RbNaO in P4/nmm / PBEsol, Reuss's bound at 300 K / Reuss lower bound on the bulk modulus at T = 300 K from GGA-PBEsol: 32 GPa
Fe4ZnB4 in P-4m2 / PBEsol, Reuss's bound at 300 K / Reuss lower bound on the bulk modulus at T = 300 K from GGA-PBEsol: 203.5 GPa